Computed values

[r2SCAN] Gd2PtAl6Si4 in #166: average atomic basin volume of gadolinium from Bader analysis = 18.5 Å3, average atomic basin volume of platinum from Bader analysis = 39.1 Å3, average atomic basin volume of aluminum from Bader analysis = 7.7 Å3, average atomic basin volume of silicon from Bader analysis = 33.2 Å3
[r2SCAN] Ca3Au7Ge4 in #12: average atomic basin volume of calcium from Bader analysis = 13.6 Å3, average atomic basin volume of gold from Bader analysis = 24.0 Å3, average atomic basin volume of germanium from Bader analysis = 18.2 Å3
[r2SCAN] NiTi2S4 in #227: average atomic basin volume of nickel from Bader analysis = 12.6 Å3, average atomic basin volume of titanium from Bader analysis = 9.1 Å3, average atomic basin volume of sulfur from Bader analysis = 22.2 Å3
[r2SCAN+rVV10] LaI2Cl in #63: average atomic basin volume of lanthanum from Bader analysis = 21.8 Å3, average atomic basin volume of iodine from Bader analysis = 45.2 Å3, average atomic basin volume of chlorine from Bader analysis = 32.8 Å3
[r2SCAN] Cu2Al2TeSe3 in C2: average atomic basin volume of copper from Bader analysis = 15.7 Å3, average atomic basin volume of aluminum from Bader analysis = 6.9 Å3, average atomic basin volume of tellurium from Bader analysis = 39.7 Å3, average atomic basin volume of selenium from Bader analysis = 32.9 Å3
[r2SCAN] AgSn(SO4)2 in #148: average atomic basin volume of silver from Bader analysis = 19.2 Å3, average atomic basin volume of tin from Bader analysis = 13.8 Å3, average atomic basin volume of sulfur from Bader analysis = 3.5 Å3, average atomic basin volume of oxygen from Bader analysis = 13.9 Å3
[r2SCAN] RhPtGaAl in P4mm: average atomic basin volume of rhodium from Bader analysis = 18.8 Å3, average atomic basin volume of platinum from Bader analysis = 21.2 Å3, average atomic basin volume of gallium from Bader analysis = 10.9 Å3, average atomic basin volume of aluminum from Bader analysis = 5.1 Å3
[r2SCAN] AcAgHg2F8 in I-4m2: average atomic basin volume of silver from Bader analysis = 19.1 Å3, average atomic basin volume of mercury from Bader analysis = 17.6 Å3, average atomic basin volume of actinium from Bader analysis = 21.1 Å3, average atomic basin volume of fluorine from Bader analysis = 13.7 Å3